formula & case & theory & nearest-neighbour N_ads–Ir_surf distance [Å] & longest N-H bond length in the adsorbate [Å] \\
\hline
NH3 adsorbed on Ir(111) precovered with 2.5 Me-amd per nm² & 1.61 nm² cell, Me-amd: N,N'-dimethylacetamidinate & rev-vdW-DF2 & 2.15 & 1.03 \\